DFT results

monoclinic HfO2(-111) hydroxylated to 2.3 terminal OH/nm² and 2.3 bridging OH/nm², reaction O-TaCl4* + H2O → O-TaCl3(OH)* + HCl (co-reactant's ligand exchange; following O-H* + TaCl5 → O-TaCl4* + HCl; the grafted Ta is bonded to two O of the surface), 1.31 nm² supercell / r²SCAN+rVV10 (remark: the reference surface relaxed to a lower form; the saddle covers only part of the step; the surface rearranged as it relaxed; charges from the smooth valence density) / effective Bader charge at the TS geometry of the Hf atom taking part in the reaction: 2.64 e / effective Bader charge at the TS geometry of the Ta atom taking part in the reaction: 2.70 e / effective Bader charge at the TS geometry of the Cl atom taking part in the reaction: -0.65 e